Compound & Symmetry & Method & Elastic modulus C44 [GPa] & Poisson's ratio (Voigt–Reuss–Hill average) & Longitudinal sound velocity vl (polycrystalline) [km/s] & Transverse acoustic velocity vT in polycrystalline form [km/s] & Debye temperature ΘD from the average sound velocity [K] \\
\hline
VGe2Sb & R3m & PET-OMAD-S (machine-learned potential) & 31.19 & 0.354 & 4.012 & 1.908 & 239.1 \\